[scalar-relativistic PBE0] pair of neutral S and Tl atoms in vacuum, lowest potential curve found, separated-atom asymptote set to zero (remark: not checked against measurements): interatomic potential energy U(r) at r = 0.3 Å = 7617.2 eV, interatomic potential energy U(r) at r = 0.35 Å = 5141.2 eV, interatomic potential energy U(r) at r = 0.4 Å = 3580.7 eV, interatomic potential energy U(r) at r = 0.45 Å = 2548.3 eV, interatomic potential energy U(r) at r = 0.5 Å = 1855.3 eV, interatomic potential energy U(r) at r = 0.6 Å = 1050.3 eV
[scalar-relativistic LDA] pair of neutral O and Mo atoms in vacuum, lowest potential curve found, separated-atom asymptote set to zero (remark: not checked against measurements): interatomic potential energy U(r) at r = 1 Å = 31.86 eV, interatomic potential energy U(r) at r = 1.1 Å = 14.78 eV, interatomic potential energy U(r) at r = 1.2 Å = 4.613 eV, interatomic potential energy U(r) at r = 1.3 Å = -1.445 eV, interatomic potential energy U(r) at r = 1.4 Å = -4.856 eV, interatomic potential energy U(r) at r = 1.5 Å = -6.530 eV
[scalar-relativistic Hartree-Fock] pair of neutral V and Rb atoms in vacuum, lowest potential curve found, separated-atom asymptote set to zero (remark: not checked against measurements): interatomic potential energy U(r) at r = 2 Å = 4.783 eV, interatomic potential energy U(r) at r = 2.2 Å = 3.024 eV, interatomic potential energy U(r) at r = 2.4 Å = 2.025 eV, interatomic potential energy U(r) at r = 2.6 Å = 1.416 eV, interatomic potential energy U(r) at r = 2.8 Å = 1.018 eV
[scalar-relativistic Hartree-Fock] an isolated pair of neutral Cs and W atoms, lowest electronic state found, relative to the separate atoms (remark: not checked against measurements): interatomic potential energy U(r) at r = 0.9 Å = 515.6 eV, interatomic potential energy U(r) at r = 1 Å = 334.1 eV, interatomic potential energy U(r) at r = 1.1 Å = 220.6 eV
[scalar-relativistic CCSD(T)] pair of neutral Ga and Pd atoms in vacuum, lowest potential curve found, separated-atom asymptote set to zero (remark: not checked against measurements): interatomic potential energy U(r) at r = 0.7 Å = 642.5 eV, interatomic potential energy U(r) at r = 0.8 Å = 390.4 eV, interatomic potential energy U(r) at r = 0.9 Å = 244.9 eV, interatomic potential energy U(r) at r = 1 Å = 155.4 eV, interatomic potential energy U(r) at r = 1.1 Å = 98.01 eV, interatomic potential energy U(r) at r = 1.2 Å = 60.21 eV
[scalar-relativistic Hartree-Fock] Ba–Ba pair (neutral atoms, isolated), lowest potential curve found, separated-atom asymptote set to zero (remark: not checked against measurements): interatomic potential energy U(r) at r = 1.4 Å = 102.1 eV, interatomic potential energy U(r) at r = 1.5 Å = 75.05 eV, interatomic potential energy U(r) at r = 1.6 Å = 55.26 eV, interatomic potential energy U(r) at r = 1.8 Å = 30.21 eV, interatomic potential energy U(r) at r = 2 Å = 16.77 eV, interatomic potential energy U(r) at r = 2.2 Å = 9.423 eV
[scalar-relativistic LDA] pair of neutral Be and Co atoms in vacuum, lowest potential curve found, separated-atom asymptote set to zero (remark: not checked against measurements): interatomic potential energy U(r) at r = 0.1 Å = 7785.2 eV, interatomic potential energy U(r) at r = 0.125 Å = 5442.0 eV, interatomic potential energy U(r) at r = 0.15 Å = 3982.7 eV, interatomic potential energy U(r) at r = 0.2 Å = 2298.9 eV, interatomic potential energy U(r) at r = 0.25 Å = 1413.0 eV, interatomic potential energy U(r) at r = 0.3 Å = 914.4 eV
[scalar-relativistic PBE0] pair of neutral Li and Fe atoms in vacuum, lowest potential curve found, separated-atom asymptote set to zero (remark: not checked against measurements): interatomic potential energy U(r) at r = 0.07 Å = 9739.0 eV, interatomic potential energy U(r) at r = 0.1 Å = 5734.1 eV, interatomic potential energy U(r) at r = 0.125 Å = 4027.3 eV, interatomic potential energy U(r) at r = 0.15 Å = 2968.4 eV, interatomic potential energy U(r) at r = 0.2 Å = 1744.2 eV, interatomic potential energy U(r) at r = 0.25 Å = 1085.7 eV